{"compound": "amorphous In-Ga oxide (In:Ga = 1:5)", "system": "O atom (bonded to 1 In and 2 Ga; 3.90 Å from the defect) at an O vacancy with one H 4.1 Å away (charge +1; as H on metal; the missing O was bonded to 3 Ga; the metals nearest to the vacant site are Ga at 2.2 Å, Ga at 2.6 Å, Ga at 2.9 Å, Ga at 3.1 Å and Ga at 3.1 Å)", "method": "HSE06 on r²SCAN geometries", "remark": "such values missed their lab check; a learned potential made the glass", "oxygen-17 quadrupolar coupling C_Q [MHz]": 6.60}
{"compound": "low-cristobalite SiO2(101) carrying 4.9 single (Q³) SiOH groups per 100 Å²", "system": "reaction Y-O-H* + AlMe3 → Y-O-AlMe2* + CH4 (next cycle's ligand exchange; following O-H* + YCp3 → O-Y(C5H5)2* + CpH and then O-Y(C5H5)2* + H2O → O-Y(C5H5)(OH)* + CpH and then O-Y(C5H5)(OH)* + H2O → O-Y(OH)2* + CpH; the grafted Y is bonded to three O and one OH of the surface), 1.63 nm² cell", "method": "HSE06-D3(BJ)//r²SCAN+rVV10 with a ωB97M-V cluster correction", "remark": "not checked against measurements; a surface group had already gained or lost an atom, unlike in the equation; the starting fragment isn't quite the equation's", "energy of adsorption of the unreacted species (exothermic taken as negative) [eV]": -2.10, "ΔE from infinitely separated reactants to infinitely separated products [eV]": -2.42, "reaction energy from isolated reactants to adsorbed products (before desorption) [eV]": -2.50, "desorption energy of the gas-phase product [eV]": 0.09}
{"compound": "monoclinic HfO2", "space_group": "P21/c", "system": "Nb on Hf's site next to Sc on Hf's site, charge +1, spin 1/2, about C1 symmetry, nucleus: Sc with 7 O at 2.12 to 2.28 Å, part of the defect, 2.19 Å from the atom with the most spin", "method": "r²SCAN on HSE06 geometries", "remark": "transition-metal guests' couplings missed their lab check", "a_iso(⁴⁵Sc) [MHz]": -13.5, "anisotropic hyperfine constant b of ⁴⁵Sc (A∥ = a + 2b) [MHz]": 0.28}
{"compound": "β-Ga2O3", "space_group": "C2/m", "system": "defect pair of substitutional sulfur on the oxygen site and substitutional lithium on the gallium site, charge +2, at a 6-fold site of Ga and a 4-fold site of O, C1 but nearly Cs symmetry, local vibrational mode: the 2nd highest of 2, an asymmetric O-S-O stretch", "method": "HSE06 at r²SCAN's lattice", "remark": "its lab check passed, but had no case like this", "harm. freq. [cm^-1]": 913}
{"compound": "rutile SnO2", "space_group": "P4_2/mnm", "system": "substitutional zinc on the tin site, charge -1, spin 1/2, about Cs symmetry, nucleus: Sn with 6 O at 2.06 to 2.07 Å, 4.8 Å from the atom with the most spin, mean of 2 alike", "method": "PBEsol on HSE06 geometries", "remark": "the isotropic part lacks core polarization", "isotropic component of the tin-119 hyperfine tensor [MHz]": 22.2, "¹¹⁹Sn dipolar hyperfine coupling T (A∥ = a_iso + 2T) [MHz]": -0.19}
{"compound": "reaction Co(iPr-dad)2* → Co(CH3CH(CH3)NCHCNCH(CH3)CH3)(iPr-dad)* + H* on Si-terminated CoSi2(111) precovered with 16.1 Si per nm²", "system": "1.49 nm² cell, iPr-dad: 1,4-diisopropyl-1,4-diazabutadiene", "method": "rev-vdW-DF2", "remark": "this method missed its lab check on clean surfaces' barriers; the barrier may be too high, as the path starts above the reactants' lowest state", "barrier height from the adsorbed reactant to the transition state [eV]": 1.02, "apparent activation barrier, referenced to the gas-phase reactant [eV]": -0.58}
{"compound": "cubic Si", "space_group": "Fd-3m", "system": "Si-site Re impurity at the Frank partial bounding an extrinsic stacking fault, Burgers vector 1/3⟨111⟩, line along ⟨110⟩, fault plane (111), core structure: 5/7 ring, with every atom fourfold, one defect per 15.4 Å of line", "method": "dielectric-dependent r²SCAN hybrid on r²SCAN geometries", "remark": "the same calculation in r2SCAN missed its lab check", "Eb to the dislocation (q = -1, Eb > 0 attractive) [eV]": 1.30}
{"compound": "reaction Mo((CH3)3CN)2Cl2* → Mo((CH3)3CN)2Cl* + Cl* on Mo(110) precovered with 14.3 Zn per nm²", "system": "1.75 nm² cell", "method": "r²SCAN+rVV10//rev-vdW-DF2", "remark": "the same calculation in rev-vdW-DF2 missed its lab check on clean surfaces' barriers; the clean surface's value is doubtful", "change in transition-state energy from the clean surface, with both energies relative to the gas [eV]": 4.09}
{"compound": "protolytic cleavage of a ligand from RuCl4 by HN(CH3)2 yielding Ru(N(CH3)2)Cl3 and HCl in the gas phase", "method": "ωB97X-D3(BJ)", "r(Ru–N) for the bond formed in the first product [Å]": 1.77, "Mayer bond index for the Ru-N bond formed in the first product": 1.29, "q_Hirshfeld(Ru) in product 1 [e]": 0.50, "new H–Cl bond length in the second product [Å]": 1.28, "MBO of the newly formed H–Cl bond in product 2": 0.99}
{"compound": "β-Si3N4(0001) with 6.0 NH2 and 6.0 NH per nm²", "system": "etch step (*N)2GeF2 + HF(g) + H2O(g) → (*N)GeF3···*NH + H2O(g) (HF adding across the Ge-N back bond, with H2O as the proton's relay; once the site has reacted with 1 HF; Ge in place of the reacting Si atom; the site also has a dative bond to *NH2), 1.50 nm² cell", "method": "rev-vdW-DF2//r²SCAN+rVV10", "remark": "r2SCAN+rVV10 missed its lab check on barriers; a higher saddle may lie on the way", "activation energy from the adsorbed state [eV]": 0.98}
{"compound": "hydroxylated α-Al2O3(0001), with 15.3 bridging OH per nm²", "system": "band of the bend of CH bonded to two C (mixed with the skeletal bend at C bonded to two C and Si; the 8th highest in wavenumber of 9 such; one mode per cell) at the reacting site after the step O-H* + SiPh(OMe)3 → O-SiPh(OMe)2* + MeOH, 1.4 nm² cell", "method": "r²SCAN+rVV10", "remark": "not checked against measurements; the product may have lower forms", "out-of-plane IR intensity per cell [km/mol]": 16}
{"compound": "monoclinic ZrO2", "system": "oxygen self-interstitial, net spin 1 μB at charge +1 and 0 μB at charge 0", "method": "HISS", "remark": "one charge is never the lowest (negative U); the host also self-traps holes; such values missed their lab check", "vertical absorption energy for exciting a valence band electron to the defect at charge +1 [eV]": 3.30}